gaseous Ru(EtCp)Et(CO)⁺, doublet, cation of: carbonyl(ethyl)(ethylcyclopentadienyl)ruthenium by ωB97X-D3(BJ) → shortest Ru-C distance (center to ligand) 1.928 Å, longest Ru-C distance (center to ligand) 2.266 Å, C-Ru-C angle 85 degrees, smallest C-Ru-EtCp angle 120 degrees, largest C-Ru-EtCp angle 128 degrees
gaseous Ru(C6H6)(cod)⁺, doublet, cation of: (benzene)(1,5-cyclooctadiene)ruthenium by ωB97X-D3(BJ) → shortest Ru-C distance (center to ligand) 2.186 Å, longest Ru-C distance (center to ligand) 2.270 Å, C6H6-Ru-cod angle 163 degrees